DFT results

LiAg intermetallic (I4$_{1}$/amd)
functional: PET-OMat-S (machine-learned potential)
remark: doubtful: the cell and its end members may not have kept one structure
enthalpy of mixing ΔH$_{mix}$ with respect to pure P63/mmc lithium and P63/mmc silver: -226.4 meV atom⁻¹